tetragonal CdPt$_{2}$Cr (#123) by LDA => D(E) averaged from about 0.4 eV below to about 0.4 eV above E$_{F}$ 0.794 states/eV per atom, largest local spin magnetic moment μ$_{spin}$ 2.114 μB